According to optPBE-vdW, InGa<sub>2</sub>Te<sub>3</sub> (C2/m) has a volume of 34 Å³ per atom. According to HSE06, PbCdSe<sub>2</sub> (I-42d) has a volume of 34 Å³ per atom. According to HSE06+D3(BJ), Zr<sub>2</sub>PtS<sub>6</sub> (C2/m) (under an applied pressure of 6 GPa) has a volume of 18 Å³ per atom. At the PBEsol level, MoCoGe (Pnma) shows a volume of 13 Å³ per atom. According to PBEsol, Ca<sub>2</sub>Ir<sub>4</sub>InSi<sub>3</sub> (P-4m2) has a volume of 17 Å³ per atom. At the PBEsol level, In<sub>4</sub>Pb (P-3m1) shows a volume of 27 Å³ per atom. At the r²SCAN level, In<sub>2</sub>AsSb (P-4m2) shows a volume of 32 Å³ per atom. At the PBEsol level, MnFeZrGe2 (I-4m2, tetragonal) (P = 3 GPa) shows a volume of 15 Å³ per atom.